beta-Si3N4, Ti at the Si position (TiSi), charge -1, spin 1/2, about Cs symmetry, nucleus: Si with 4 N at 1.67 to 1.74 Å, 3.13 Å from the atom with the most spin by HSE (remark: the isotropic part lacks core polarization) → ²⁹Si Fermi contact term -19.2 MHz, anisotropic ²⁹Si hyperfine constant b (A∥ = a + 2b) -1.30 MHz
Si2N2O (Cmc21), F on O's site next to a vacancy of Si, charge -2, spin 1/2, about C1 symmetry, nucleus: Si with 1 O at 1.63 Å and 3 N at 1.68 to 1.76 Å, 1.68 Å from the atom with the most spin, mean of 2 alike by DD-PBE0 on HSE06 geometries (remark: the isotropic part lacks core polarization) → ²⁹Si Fermi contact term 33.6 MHz, anisotropic ²⁹Si hyperfine constant b (A∥ = a + 2b) -2.53 MHz
4H-SiC, W at an interstitial site (W_i), 4H polytype, charge +1, spin 1/2, about C3v symmetry, nucleus: Si with 4 C at 1.83 to 1.88 Å, 3.99 Å from the atom with the most spin, mean of 3 alike by PBEsol on HSE06 geometries (remark: the isotropic part lacks core polarization) → ²⁹Si Fermi contact term 0.96 MHz, anisotropic ²⁹Si hyperfine constant b (A∥ = a + 2b) -0.45 MHz
Si, substitutional Ga neighboring Fe at an interstitial site (Ga_Si–Fe_i), charge +1, spin 2, about Cs symmetry, nucleus: Si with 3 Si at 2.35 to 2.37 Å, 1 Ga at 2.44 Å and 1 Fe at 2.81 Å, 2.81 Å from the atom with the most spin by PBEsol on HSE06 geometries (remark: the isotropic part lacks core polarization) → ²⁹Si Fermi contact term -8.87 MHz, anisotropic ²⁹Si hyperfine constant b (A∥ = a + 2b) -0.84 MHz
quartz (SiO2) (P3221), C at the Si position neighboring the O self-interstitial (C_Si–O_i), charge +1, spin 1/2, about C1 symmetry, nucleus: Si with 4 O at 1.60 to 1.61 Å, 3.51 Å from the atom with the most spin by HSE (remark: the isotropic part lacks core polarization) → ²⁹Si Fermi contact term 0.28 MHz, anisotropic ²⁹Si hyperfine constant b (A∥ = a + 2b) -0.33 MHz
zinc-blende SiGe (F-43m), N on Si's site, an ordered alloy, charge 0, spin 1/2, about Td symmetry, nucleus: Si with 4 Ge at 2.39 to 2.44 Å, 2.44 Å from the atom with the most spin, mean of 12 alike by HSE (remark: rough, as it's sensitive to the k-mesh; the isotropic part lacks core polarization) → ²⁹Si Fermi contact term -5.09 MHz, anisotropic ²⁹Si hyperfine constant b (A∥ = a + 2b) -0.91 MHz
zircon-type HfSiO4, N at the O position neighboring H at an interstitial site (N_O–H_i), charge +1, spin 1/2, about C1 symmetry, nucleus: Si with 3 O at 1.60 to 1.61 Å and 1 N at 1.75 Å, 1.75 Å from the atom with the most spin by PBEsol on HSE06 geometries (remark: this charge is never the stable one; the isotropic part lacks core polarization) → ²⁹Si Fermi contact term 24.2 MHz, anisotropic ²⁹Si hyperfine constant b (A∥ = a + 2b) -0.25 MHz
ZrSiO4 (I41/amd), vacancy of Zr, charge -3, spin 1/2, about Cs symmetry, nucleus: Si with 4 O at 1.58 to 1.66 Å, 3.24 Å from the atom with the most spin by r2SCAN on HSE06 geometries (remark: this charge is never the stable one; the state is in doubt; the isotropic part lacks core polarization) → ²⁹Si Fermi contact term 2.18 MHz, anisotropic ²⁹Si hyperfine constant b (A∥ = a + 2b) -0.28 MHz